{"formula": "Rb3K4NaBr8", "sg": "R-3m", "xc": "HSE", "calculated energy gap [eV]": 5.46}
{"formula": "Ta3Mo5", "sg": "R-3m, No. 166", "xc": "r²SCAN", "calculated energy gap [eV]": 0.00}
{"formula": "half-Heusler LiAlSn", "xc": "HSE", "calculated energy gap [eV]": 0.47}
{"formula": "RbBiCuCl6", "sg": "C2, No. 5", "xc": "r²SCAN+U+rVV10", "calculated energy gap [eV]": 1.30}
{"formula": "rock-salt MnSe", "xc": "GW (G0W0 from r²SCAN)", "calculated energy gap [eV]": 2.41, "observed": "band gap 2.5 eV (NaCl type)"}
{"formula": "CuPt-ordered InGaSb2", "xc": "HSE", "calculated energy gap [eV]": 0.16, "observed": "Ga0.5In0.5Sb (alloy, F-43m): band gap 0.34 eV"}
{"formula": "YHfRh", "sg": "Imma", "xc": "r²SCAN", "calculated energy gap [eV]": 0.00}
{"formula": "CaZr2TeO8", "sg": "Cmmm, No. 65", "xc": "r²SCAN", "calculated energy gap [eV]": 2.84}
{"formula": "Sr4Ag3In", "sg": "Pmm2, No. 25", "xc": "r²SCAN", "calculated energy gap [eV]": 0.00}
{"formula": "Sr2AmO4", "sg": "Pbam, No. 55", "xc": "HSE", "calculated energy gap [eV]": 2.80}
{"formula": "CaNiMoO(PO4)2", "sg": "Pnma", "xc": "HSE", "calculated energy gap [eV]": 2.10}
{"formula": "Rb3LiNp2S6", "sg": "C2/m, No. 12", "xc": "HSE", "calculated energy gap [eV]": 2.53}
{"formula": "Ca2Ru2Al", "sg": "Immm", "xc": "r²SCAN", "calculated energy gap [eV]": 0.00}
{"formula": "ScAlO3", "sg": "P2_1/m, No. 11", "xc": "HSE", "calculated energy gap [eV]": 6.78}
{"formula": "RbAuCl2", "sg": "R-3m, No. 166", "xc": "HSE", "calculated energy gap [eV]": 4.99}
{"formula": "C26H30Cl2F2N4O2Pd", "sg": "P-1, No. 2", "xc": "HSE", "calculated energy gap [eV]": 3.90}
{"formula": "RbAgLaCl5", "sg": "C2/c, No. 15", "xc": "HSE", "calculated energy gap [eV]": 4.97}
{"formula": "Tl3Nd2NpS6", "sg": "C2/m, No. 12", "xc": "r²SCAN+rVV10", "remark": "4f levels left out", "calculated energy gap [eV]": 1.42}
{"formula": "CoPd2Cu", "sg": "R-3m, No. 166", "xc": "HSE", "calculated energy gap [eV]": 0.00}
{"formula": "BaYZn3GaO7", "sg": "P63mc", "xc": "HSE", "calculated energy gap [eV]": 4.02}
{"formula": "NaLi2PuCl6", "sg": "R3, No. 146", "xc": "HSE", "calculated energy gap [eV]": 3.75}
{"formula": "C32H32ClN4O4Ru2", "sg": "I-4, No. 82", "xc": "HSE", "calculated energy gap [eV]": 2.30}
{"formula": "Mg2HfZn6", "sg": "Immm, No. 71", "xc": "r²SCAN", "calculated energy gap [eV]": 0.00}
{"formula": "SrMgIn11", "sg": "C2/m", "xc": "r²SCAN", "calculated energy gap [eV]": 0.00}
{"formula": "CuRhS2", "sg": "R3m, No. 160", "xc": "HSE", "calculated energy gap [eV]": 1.04}
{"formula": "Ni4As3Se5", "sg": "R3, No. 146", "xc": "HSE", "calculated energy gap [eV]": 0.00}
{"formula": "BiCu2VO6", "sg": "P-1, No. 2", "xc": "r²SCAN", "calculated energy gap [eV]": 1.18}
{"formula": "CsAg5F8", "sg": "C2/m, No. 12", "xc": "HSE", "calculated energy gap [eV]": 0.00}
{"formula": "Tl3PaF7", "sg": "Cm, No. 8", "xc": "HSE", "calculated energy gap [eV]": 1.99}
{"formula": "KHgPd2F8", "sg": "P-1", "xc": "HSE", "calculated energy gap [eV]": 0.31}
{"formula": "Cs2YPuSe4", "sg": "P2/m, No. 10", "xc": "r²SCAN+rVV10", "calculated energy gap [eV]": 0.63}
{"formula": "Na2YBiS4", "sg": "P2/m, No. 10", "xc": "HSE", "calculated energy gap [eV]": 2.72}